Calculated properties

## Pnma Co2Si(001) on Ibam V6Si5(010)
r²SCAN+rVV10 results
work of separation: 4.79 J/m²
shortest distance across: 2.15 Å
contact potential: 0.54 eV

## NbB (010) (Cmcm)/BaF2 (110) (Fm-3m) junction
r²SCAN+rVV10 results
remark: this method failed a lab check: work of separation
work of separation: 0.82 J/m²

## Ag (111)/CaCO3 (10−14) (calcite type) interface
r²SCAN+rVV10 results
remark: this method failed a lab check: a work of adhesion's change between two substrates
work of separation: 0.50 J/m²
work of adhesion (at most twice the metal's surface energy): 0.50 J/m²
contact angle: 127 degrees

## Ag2SiO3 (010) (P212121)/BP (110) (F-43m) junction
r²SCAN+rVV10 results
work of separation: 1.60 J/m²
shortest distance across: 1.43 Å
interface dipole: -0.16 eV

## W (111) (Pm-3n)/NbRu (110) (P4/mmm) junction
r²SCAN+rVV10 results
work of separation: 5.52 J/m²
shortest distance across: 2.44 Å
contact potential: -0.05 eV

## Pm-3m Fe4N(110) on P-43m Cu3VS4(110)
r²SCAN+rVV10 results
remark: this method failed a lab check: work of separation
work of separation: 2.16 J/m²

## P-3m1 Sb2Te(0001) on Cm ScAl3N4(010) [wurtzite (11-20)]
r²SCAN+rVV10 results
remark: this method failed a lab check: work of separation
work of separation: 0.56 J/m²

## Fm-3m GeTe(100) on Fd-3m MgRh2O4(100)
r²SCAN+rVV10 results
work of separation: 1.89 J/m²
shortest distance across: 1.79 Å
interface dipole: -0.83 eV

## Co(0001) on B-ended Mo2B(001) (CuAl2 structure)
r²SCAN+rVV10 results
remark: this method failed its lab check
work of separation: 4.53 J/m²
work of adhesion (at most twice the metal's surface energy): 4.53 J/m²
contact angle: 39 degrees

## P-6m2 TaN(10-10) on Fm-3m ScSe(100)
r²SCAN+rVV10 results
work of separation: 1.69 J/m²
shortest distance across: 2.08 Å
contact potential: 2.48 eV

## ZrW2 (100) (Fd-3m)/CrB4 (101) (Pnnm) junction
r²SCAN+rVV10 results
work of separation: 5.18 J/m²
shortest distance across: 2.24 Å
contact potential: -1.75 eV

## Na2PtO2 (001) (Immm)/CrN (100) (Fm-3m) junction
r²SCAN+rVV10 results
work of separation: 1.01 J/m²
shortest distance across: 2.14 Å
interface dipole: -2.18 eV